crystal, case, functional, remark, shortest edge of the pseudocubic cell [Å], middle edge of the pseudocubic cell [Å], longest edge of the pseudocubic cell [Å]
"Pca2₁ ZrO2 with 3.12% Mg on cation sites, compensated by vacancies on 1.56% of O sites", "epitaxially strained to the (111) plane of the polar phase at -3% biaxial strain, in its own lowest-energy orientation, single Zr31MgO63 SQS", DFT-r2SCAN, not checked against measurements, 5.039, 5.053, 5.211
"HfO2, antipolar o-phase (Pbca), Sc on 6.25% of cation sites, 1.56% of O sites vacant for charge compensation and another 1.56% of O sites vacant without compensation", "stress-free, Hf30Sc2O62 SQS supercell, one configuration", DFT-r2SCAN, not checked against measurements, 5.007, 5.063, 5.222